First-principles data

Q: What does rev-vdW-DF2 give for the reaction CH3* + O* → CH2* + OH* on Rh(100)?
A: The transition-state C–H bond length for the bond being broken is 1.38 Å, the forming H-O bond distance at the TS is 1.23 Å, the modulus of the imaginary harmonic frequency of the transition structure on a rigid slab is 1476 cm^-1, the Q_ads^TS (Bader, net) is -0.76 e and the ZPE(TS) − ZPE(reactant state) is -0.13 eV.

Task: estimate the rev-vdW-DF2 result for the reaction Ti(N(CH3)2)2Cl2* → Ti(CH3NCH2)(N(CH3)2)Cl2* + H* on Si-terminated C54-TiSi2(111) precovered with 7.3 CH3 per nm² (1.36 nm² cell) (remark: the layer has a lower arrangement that the search missed; the surface itself rearranges; counts from the reactant's rearranged layer; may include a further rebuilding of the surface).
Answer: transition-state C–H bond length for the bond being broken 1.71 Å, modulus of the imaginary harmonic frequency of the transition structure on a rigid slab 966 cm^-1, Q_ads^TS (Bader, net) -0.38 e and ZPE(TS) − ZPE(reactant state) -0.18 eV

Task: estimate the rev-vdW-DF2 result for the reaction CH2CHCH(CH2)O* + O* → CH2CCH(CH2)O* + OH* on Ir(100).
Answer: transition-state C–H bond length for the bond being broken 1.53 Å, forming H-O bond distance at the TS 1.15 Å, modulus of the imaginary harmonic frequency of the transition structure on a rigid slab 1128 cm^-1, Q_ads^TS (Bader, net) -1.21 e and ZPE(TS) − ZPE(reactant state) -0.17 eV

Q: What does rev-vdW-DF2 give for the reaction Ru(Me-amd)2(CO)2* → Ru(CH3NC(CH3)NCH2)(Me-amd)(CO)2* + H* on Ru(0001) precovered with 1.3 Me-amd per nm² (1.59 nm² cell, Me-amd: N,N'-dimethylacetamidinate) (remark: the search may have missed a lower arrangement of the layer)?
A: The transition-state C–H bond length for the bond being broken is 1.45 Å, the modulus of the imaginary harmonic frequency of the transition structure on a rigid slab is 857 cm^-1, the Q_ads^TS (Bader, net) is -1.22 e and the ZPE(TS) − ZPE(reactant state) is -0.13 eV.

Q: What does rev-vdW-DF2 give for the reaction Co(acac)3* → Co(CH3C(O)CHC(CH2)O)(acac)2* + H* on Co/Si-terminated CoSi(100) precovered with 5.1 Cl per nm² (1.56 nm² cell, acac: acetylacetonate)?
A: The transition-state C–H bond length for the bond being broken is 1.61 Å, the modulus of the imaginary harmonic frequency of the transition structure on a rigid slab is 869 cm^-1, the Q_ads^TS (Bader, net) is -0.77 e and the ZPE(TS) − ZPE(reactant state) is -0.16 eV.

Task: estimate the rev-vdW-DF2 result for the reaction Pt(CH2CHCH2)2* → Pt(CH2CHCH2)(CH2CHCH)* + H* on Si-terminated PtSi(011) (axes b < a < c) precovered with 3.8 CH3 per nm² (1.58 nm² cell) (remark: the barrier may be too high, as the path starts above the reactants' lowest state; the layer rearranges into a higher form than its reference, and a lower one may exist; the barrier may be too low, as DFT didn't follow the whole path).
Answer: transition-state C–H bond length for the bond being broken 1.65 Å, modulus of the imaginary harmonic frequency of the transition structure on a rigid slab 524 cm^-1, Q_ads^TS (Bader, net) -1.52 e and ZPE(TS) − ZPE(reactant state) -0.16 eV

Task: estimate the rev-vdW-DF2 result for CH3C(CH3)CH3* → CH3C(CH2)CH3* + H* on Si-terminated tetragonal WSi2(112) with 14.5 preadsorbed Si atoms/nm² (1.24 nm² cell) (remark: the layer rearranges into a lower form than its reference; the search may have missed a lower arrangement of the layer).
Answer: transition-state C–H bond length for the bond being broken 1.85 Å, modulus of the imaginary harmonic frequency of the transition structure on a rigid slab 586 cm^-1, Q_ads^TS (Bader, net) -0.70 e and ZPE(TS) − ZPE(reactant state) -0.17 eV

Q: What does rev-vdW-DF2 give for the surface reaction CH3CH2CH2CH* → CH3CH2CH2C* + H* over η2-CuAl(001) (Al/Cu termination, b < c < a setting)?
A: The transition-state C–H bond length for the bond being broken is 1.81 Å, the modulus of the imaginary harmonic frequency of the transition structure on a rigid slab is 795 cm^-1, the Q_ads^TS (Bader, net) is -1.53 e and the ZPE(TS) − ZPE(reactant state) is -0.15 eV.

Q: What does rev-vdW-DF2 give for the CNC(CH3)NC + O → CNC(CH2)NC + OH reaction with all species adsorbed on Ni(111)?
A: The transition-state C–H bond length for the bond being broken is 1.49 Å, the forming H-O bond distance at the TS is 1.20 Å, the modulus of the imaginary harmonic frequency of the transition structure on a rigid slab is 1333 cm^-1, the Q_ads^TS (Bader, net) is -1.43 e and the ZPE(TS) − ZPE(reactant state) is -0.16 eV.

Task: estimate the rev-vdW-DF2 result for the reaction CHCHCCHC* → CHCHCCC* + H* on Co/Si-terminated CoSi2(110).
Answer: transition-state C–H bond length for the bond being broken 1.65 Å, modulus of the imaginary harmonic frequency of the transition structure on a rigid slab 908 cm^-1, Q_ads^TS (Bader, net) -2.75 e and ZPE(TS) − ZPE(reactant state) -0.16 eV

Q: What does rev-vdW-DF2 give for the reaction MoH2(EtCp)2* → MoH2(cyclo[C(CH2CH2)CHCHCHCH])(EtCp)* + H* on Mo(110) precovered with 1.7 (EtCp) per nm² (1.75 nm² cell)?
A: The transition-state C–H bond length for the bond being broken is 1.54 Å, the modulus of the imaginary harmonic frequency of the transition structure on a rigid slab is 1061 cm^-1, the Q_ads^TS (Bader, net) is -2.04 e and the ZPE(TS) − ZPE(reactant state) is -0.14 eV.

Q: What does rev-vdW-DF2 give for the reaction CH* → C* + H* on Ni-terminated δ-Ni2Si(100) (axes b < a < c) precovered with 13.4 Si per nm² (1.05 nm² cell)?
A: The transition-state C–H bond length for the bond being broken is 1.62 Å, the modulus of the imaginary harmonic frequency of the transition structure on a rigid slab is 1271 cm^-1, the Q_ads^TS (Bader, net) is -2.34 e and the ZPE(TS) − ZPE(reactant state) is -0.14 eV.

Q: What does rev-vdW-DF2 give for *CHCHCHCHCH → *CHCHCHCHC + *H on the Al/Ru-terminated RuAl(110) facet?
A: The transition-state C–H bond length for the bond being broken is 1.44 Å, the modulus of the imaginary harmonic frequency of the transition structure on a rigid slab is 543 cm^-1, the Q_ads^TS (Bader, net) is -1.24 e and the ZPE(TS) − ZPE(reactant state) is -0.11 eV.